First-principles data

At the r2SCAN+rVV10 level, hexagonal Ge3La5 (P63/mcm) shows a spin polarisation of the current, negative for the minority spin of 0.0 %, a root-mean-square Fermi velocity of 2.34 10⁵ m/s, a lowest plasma frequency of any direction of 1.64 eV, a resistivity times mean free path of 40.8 10⁻¹⁶ Ω m², a resistivity times mean free path, along the best axis of 31.5 10⁻¹⁶ Ω m² and a resistivity times mean free path, along the worst axis of 47.7 10⁻¹⁶ Ω m².
At the r2SCAN+D4 level, rhombohedral Cl3N3S3 (R3m) shows a field gradient Vzz at Cl of 30.48 10²¹ V/m², an asymmetry η of the gradient at Cl of 0.09, a quadrupole resonance frequency of ³⁵Cl of 30.15 MHz and a quadrupole coupling of ³⁵Cl of 60.21 MHz.
According to Boltzmann equation in r2SCAN, double perovskite La2NaO6Ta (temperature: 300) has a mean lattice thermal conductivity at 300 K by the Boltzmann equation in r2SCAN of 2.18 W/(m K), a lattice thermal conductivity in r2SCAN at 300 K in the worst direction of 2.00 W/(m K), a ratio of the lattice thermal conductivity in r2SCAN at 300 K in the best direction to that in the worst of 1.2, a mean width of the phonons, as a share of their frequency, in r2SCAN at 300 K of 3.8 % and a share of the lattice thermal conductivity that is tunnelling between modes at 300 K by the Boltzmann equation in r2SCAN of 18 %.
According to DFT-HSE06, orthorhombic lithium tetrathioantimonate (Li3SbS4) (Pmn21) has a calculated band gap of 3.34 eV.
At the DFT-PBEsol level, hexagonal AsBaPt (P-6m2) shows a formation energy of -0.98 eV/atom.
According to DFT (LDA), orthorhombic C4RuSc3 (Immm) has a density of 5.38 g/cm³ and a states at Fermi level of 0.35 per eV per atom.
According to DFT-r2SCAN, rhombohedral PdTe4Y5 (R-3m) has a share of sunlight that a flat surface absorbs of 49 %, a plasmonic quality −ε1/ε2 at 633 nm of 0.12, a reflectance at 633 nm of 31 %, a transmittance of daylight through a film 10 nm thick of 70 %, a contrast of the reflectance between polarisations at 633 nm of 9 points and a ratio of the second-greatest to the greatest of the three principal plasma energies of 1.
According to DFT-HSE06, cubic CdO6Ra2W (Fm-3m) has a magnetic moment of 0.00 μB/atom.